We ran DFT (r2SCAN) on In2AuCuZr2 (Pm) and found that its calculated least direct gap is 0.21 eV and its calculated band gap with spin-orbit coupling is 0.00 eV.
We ran hybrid DFT (HSE06) on TaTiCa2O6 (P21/m) and found that its calculated least direct gap is 1.77 eV and its calculated band gap with spin-orbit coupling is 1.66 eV.
When Rb2Co2RhS4 (Fmmm) is calculated with hybrid DFT (HSE06), the calculated least direct gap is 1.63 eV.
We ran hybrid DFT (HSE06) on Sn4AlSb5 (R3m) and found that its calculated least direct gap is 0.78 eV, its calculated band gap with spin-orbit coupling is 0.35 eV and its calculated least direct gap with spin-orbit coupling is 0.63 eV.
When Mg2Sr2Sb3 (C2/m) is calculated with hybrid DFT (HSE06), the calculated least direct gap is 0.88 eV, the calculated band gap with spin-orbit coupling is 0.75 eV and the calculated least direct gap with spin-orbit coupling is 0.83 eV.
We ran hybrid DFT (HSE06) on C18H14N2 (Pc) and found that its calculated least direct gap is 3.92 eV and its calculated band gap with spin-orbit coupling is 3.80 eV.
When C16H15N (P21) is calculated with hybrid DFT (HSE06), the calculated least direct gap is 3.38 eV and the calculated band gap with spin-orbit coupling is 3.38 eV.
When Ho2O2S (P-3m1) is calculated with hybrid DFT (HSE06) (remark: 4f levels left out), the calculated least direct gap is 4.32 eV.
We ran r²SCAN+U on AlFeCuO4 (C2221) and found that its calculated least direct gap is 1.22 eV.
When AgLi2AsSe4 (I-4) is calculated with r²SCAN+rVV10, the calculated least direct gap is 1.25 eV.
We ran hybrid DFT (HSE06) on LaAc2P3 (Immm) and found that its calculated least direct gap is 0.62 eV, its calculated band gap with spin-orbit coupling is 0.33 eV and its calculated least direct gap with spin-orbit coupling is 0.41 eV.
When La2BaF8 (C2/m) is calculated with hybrid DFT (HSE06), the calculated least direct gap is 8.35 eV and the calculated band gap with spin-orbit coupling is 8.33 eV.
We ran hybrid DFT (HSE06) on ordered Hg0.5Zn0.5Te (Pmc21) and found that its calculated least direct gap is 1.00 eV, its calculated band gap with spin-orbit coupling is 0.73 eV and its calculated least direct gap with spin-orbit coupling is 0.73 eV.
We ran hybrid DFT (HSE06) on Ga2InBr8 (C2/m) and found that its calculated least direct gap is 0.97 eV.
We ran hybrid DFT (HSE06) on C13HF9N2 (P-1) and found that its calculated least direct gap is 3.99 eV and its calculated band gap with spin-orbit coupling is 3.99 eV.
When TbNiSO7H3 (P212121) is calculated with r²SCAN+U (remark: 4f levels left out), the calculated least direct gap is 4.75 eV.
We ran GW (G₀W₀@r²SCAN) on Rh4GaLiO8 (F-43m) and found that its calculated least direct gap is 2.24 eV, its quasiparticle weight at valence top is 0.72, its quasiparticle weight at conduction bottom is 0.76, its calculated band gap with spin-orbit coupling is 2.22 eV and its calculated least direct gap with spin-orbit coupling is 2.22 eV.
When C16H14O10 (P-1) is calculated with r²SCAN+rVV10, the calculated least direct gap is 2.95 eV.
We ran hybrid DFT (HSE06) on Np2HgRb2Se6 (C2/m) and found that its calculated least direct gap is 1.99 eV.
When SnAl2O4F2 (Pnma) is calculated with hybrid DFT (HSE06), the calculated least direct gap is 4.95 eV, the calculated band gap with spin-orbit coupling is 4.95 eV and the calculated least direct gap with spin-orbit coupling is 4.95 eV.
We ran hybrid DFT (HSE06) on Li2CaGeSe4 (I-42m) and found that its calculated least direct gap is 2.11 eV and its calculated band gap with spin-orbit coupling is 2.10 eV.
We ran hybrid DFT (HSE06) on LaKFr2F6 (Fm-3m) and found that its calculated least direct gap is 7.82 eV, its calculated band gap with spin-orbit coupling is 7.68 eV and its calculated least direct gap with spin-orbit coupling is 7.68 eV.
When CeBa2S4 (Pbam) is calculated with hybrid DFT (HSE06), the calculated least direct gap is 2.38 eV, the calculated band gap with spin-orbit coupling is 2.25 eV and the calculated least direct gap with spin-orbit coupling is 2.32 eV.
When ZnLiFrSe2 (I-4m2) is calculated with hybrid DFT (HSE06), the calculated least direct gap is 2.79 eV, the calculated band gap with spin-orbit coupling is 2.61 eV and the calculated least direct gap with spin-orbit coupling is 2.61 eV.